Calculated properties

periclase (magnesium monoxide), Ti_Mg-V_Mg complex, charge -1, spin 1/2, about Cs symmetry, nucleus: Ti with 6 O at 1.95 to 2.17 Å, part of the defect and with the most spin / DD-PBE0 on HSE06 geometries (remark: transition-metal guests' couplings missed their lab check; the orbital term is left out, and may be large) / axial ⁴⁷Ti hyperfine coupling b (A∥ = a + 2b): 17.9 MHz
monoclinic zirconium(IV) oxide (space group P21/c), F_O-Ti_Zr complex, charge -1, spin 1, on the O site with 3 Zr at a mean 2.09 Å, about C1 symmetry, nucleus: Ti with 6 O at 2.14 to 2.29 Å and 1 F at 2.20 Å, part of the defect and with the most spin / DD-PBE0 on HSE06 geometries (remark: transition-metal guests' couplings missed their lab check; the orbital term is left out, and may be large) / axial ⁴⁷Ti hyperfine coupling b (A∥ = a + 2b): -2.54 MHz
hafnium(IV) oxide (space group Pca21), point defect Ti_Hf, charge +2, spin 1, about C1 symmetry, nucleus: Ti with 7 O at 1.91 to 2.25 Å, part of the defect, 2.25 Å from the atom with the most spin / PBEsol on HSE06 geometries (remark: transition-metal guests' couplings missed their lab check; a lower, rearranged state exists; the electron may be partly the host's own; the orbital term is left out, and may be large) / axial ⁴⁷Ti hyperfine coupling b (A∥ = a + 2b): 0.03 MHz
rutile (titanium(IV) oxide), Ga_Ti-V_O complex, charge 0, spin 1/2, about C1 symmetry, nucleus: Ti with 6 O at 1.84 to 2.06 Å, 2.82 Å from the atom with the most spin / DD-PBE0 on HSE06 geometries (remark: hardly checked against measurements for such a metal; the defect's images may have set the spin's place; the orbital term is left out, and may be large) / axial ⁴⁷Ti hyperfine coupling b (A∥ = a + 2b): -1.60 MHz
w-aluminium nitride, Hf_Al-Ti_Al complex, charge +1, spin 1/2, about Cs symmetry, nucleus: Ti with 4 N at 1.94 to 2.08 Å, part of the defect and with the most spin / PBEsol on HSE06 geometries (remark: transition-metal guests' couplings missed their lab check; the orbital term is left out, and may be large) / axial ⁴⁷Ti hyperfine coupling b (A∥ = a + 2b): 12.0 MHz
zircon-type hafnium(IV) silicate, Al_Si-Ti_Hf complex, charge +2, spin 3/2, about C1 symmetry, nucleus: Ti with 7 O at 1.93 to 2.30 Å, part of the defect, 4.64 Å from the atom with the most spin / r2SCAN on HSE06 geometries (remark: transition-metal guests' couplings missed their lab check; the orbital term is left out, and may be large; in a test radical the isotropic part was over 25% off the all-electron value) / axial ⁴⁷Ti hyperfine coupling b (A∥ = a + 2b): 0.06 MHz
zinc-blende GaP (space group F-43m), Ti on Ga's site, charge -1, spin 1, about Td symmetry, nucleus: Ti with 4 P at 2.45 Å, part of the defect and with the most spin / DD-PBE0 on HSE06 geometries (remark: transition-metal guests' couplings missed their lab check; the orbital term is left out, and may be large) / axial ⁴⁷Ti hyperfine coupling b (A∥ = a + 2b): 0.00 MHz
hexagonal La2O3 (space group P-3m1), Ti on La's site, charge 0, spin 1/2, about Cs symmetry, nucleus: Ti with 4 O at 1.91 to 2.03 Å, part of the defect and with the most spin / DD-PBE0 on HSE06 geometries (remark: transition-metal guests' couplings missed their lab check; the orbital term is left out, and may be large) / axial ⁴⁷Ti hyperfine coupling b (A∥ = a + 2b): 17.2 MHz